We ran vdW-DF on HfW2NbSi4 in Pmm2, orthorhombic (remark: doubtful: it includes the strain energy of another functional's geometry) and found that its formation energy from the elements is -0.02 eV per atom.

We ran DFT-PBEsol on Ti3Ag in Pm-3n, cubic and found that its formation energy from the elements is -0.04 eV per atom.